Simulation summary

Calculations on perovskite-phase CaTiO$_{3}$ with 2 sodium substituted for calcium and 1 oxygen vacancy for every 8 formula units (minimum-energy configuration among those examined, symmetry P1, at zero applied stress) with PBEsol (remark: not checked against measurements) yield a softest optical mode frequency at Γ (39 atoms per cell, LO-TO splitting not included) of 55 cm^-1 and a highest Γ-point optical phonon frequency (39-atom cell, without LO-TO splitting) of 856 cm^-1.
Calculations on perovskite BaTiO3 with 2 Nd for Ba and 1 Ba vacancy in 8 formula units (lowest arrangement found, stress-free, space group P4mm) with PBEsol (remark: not checked against measurements) yield a softest optical mode frequency at Γ (39 atoms per cell, LO-TO splitting not included) of 61 cm^-1 and a highest Γ-point optical phonon frequency (39-atom cell, without LO-TO splitting) of 796 cm^-1.